DFT results

cubic ZnS, Si-on-S substitution by DD-RSH-CAM (remark: a further charge may be stable) → max. stable charge state q 4 e, lower limit of the stable charge states -2 e
tetragonal BaTiO<sub>3</sub> (space group P4mm), vanadium-on-Ti substitution by HSE (remark: the perfect host is probably unstable at 0 K; a further charge may be stable; this method missed its lab check) → max. stable charge state q 1 e, lower limit of the stable charge states -2 e
Al7BN8 (space group Cm), Ag on B's site, an ordered alloy by DD-RSH-CAM → max. stable charge state q 1 e
ordered Mg<sub>0.25</sub>Zn<sub>0.75</sub>Se (space group P-43m), Ge-on-Zn substitution, an ordered alloy by HSE → max. stable charge state q 2 e, lower limit of the stable charge states 0.00 e